[DFT (r2SCAN)] an extra Zn atom in amorphous TaN, relaxed from the largest voids, mean over sites (remark: this method missed its lab check; a learned potential made the glass; the glass settled further at some sites; an estimate, as the glass settled further at some sites; single hops understate the barrier to diffusion): solution energy at the saddle point of the lowest-barrier hop, relative to bulk Zn = 2.75 eV